[r2SCAN+rVV10 with HSE06 band edges] tungsten disilicide (001) (I4/mmm)/molybdenum disulfide (0001) (P6_3/mmc) Schottky contact, fit 2 (remark: this method failed a lab check: a barrier's change between two metals on one substrate): n-type SBH = 0.615 eV, p-type SBH = 0.831 eV
[r2SCAN+rVV10 with HSE06 band edges] indium (101) (I4/mmm)/thorium diselenide (001) (Pnma) Schottky contact (remark: this method failed a lab check: a barrier's change between two metals on one substrate): n-type SBH = 0.253 eV, p-type SBH = 0.798 eV